CeTl2O2F2 (I4/mmm) | r2SCAN | calculated smallest direct gap 2.34 eV | calculated band gap including spin-orbit coupling 2.16 eV